DFT results

WC gives orthorhombic ordered Rb₀.₅K₀.₂₅Na₀.₂₅AuSe₀.₅S₀.₅ (No. 44) (remark: doubtful: it includes the strain energy of another functional's geometry) a mixing energy relative to RbKAu₂SeS and RbNaAu₂SeS in the Amm2 structure of 3.897 meV/atom.